DFT results

Calculations on Ge substituting for Ag in delafossite AgAlO2 (R-3m) (14.3% Ge) with DFT (r2SCAN) yield a total spin moment ms of the cell of 0.999 μ_B and a largest local spin magnetic moment μ_spin of 0.248 μ_B.
With DFT (r2SCAN), we obtain for neutral Nb_Ru (8-fold site) in AlRu3Nb2 (#123) (24-atom supercell) a DOS within ~0.4 eV of EF of 0.450 states/eV per atom.